Computed values

When ordered In0.5Ga0.5S0.5Se0.5 [No. 156] (-1.5% biaxial strain in the (0001) plane) is calculated with CAM-B3LYP, the theoretical minimum vertical band gap is 4.255 eV.

When Zr4Cu [No. 139] is calculated with r²SCAN+SOC, the N(E) within ~0.2 eV of E_F is 0.854 states/eV per atom.

We ran PET-OMat-S (machine-learned potential) on CrFeCoPb [No. 216] (on the lattice of CrFeCoGe) (remark: without LO-TO splitting) and found that its highest-frequency Γ mode without LO–TO splitting is 315 cm^-1.

We ran DFT-r2SCAN on Al3PSb2 [No. 156] (on the lattice of Ga3PSb2) (remark: without LO-TO splitting) and found that its highest-frequency Γ mode without LO–TO splitting is 428 cm^-1.

When NbPt2 [No. 71] (+4.5% shear strain between [100] and [001]) is calculated with HISS, the lowest Γ-point phonon frequency excluding acoustic modes (imaginary reported as negative) is 109.7 cm^-1.

When RuPt2Al4 [R-3m] (-1% uniaxial strain along [0001]) is calculated with DFT-PBEsol (remark: without LO-TO splitting), the highest-frequency Γ mode without LO–TO splitting is 370 cm^-1.

When CsKZnO2 [No. 107] is calculated with DFT-r2SCAN, the theoretical bandgap is 2.36 eV.

When CaCd2Ga2N4 [No. 8] is calculated with LMBJ, the theoretical bandgap is 1.25 eV.

When TiTaMnRu [No. 35] is calculated with PET-OMat-S (machine-learned potential), the volume per atom is 14.6 Å³/atom.

When Mg4IrCu3 [No. 123] is calculated with DFT-PBEsol, the N(E) within ~0.2 eV of E_F is 0.397 states/eV per atom.

When Ca4H6BrCl [No. 12] is calculated with DFT-PBEsol (remark: doubtful: it relaxed to a cell whose proportions differ from the given one's by over 8%), the bulk modulus K is 47 GPa.

When K2AsOF5 [No. 107] is calculated with DFT-r2SCAN, the ρ_calc is 3.173 g/cc, the avg. NN distance r_NN is 2.004 Å, the unit-cell parameter a is 5.635 Å, the unit-cell parameter c is 8.705 Å and the mean bond length at the K site for 12-fold coordination is 2.923 Å.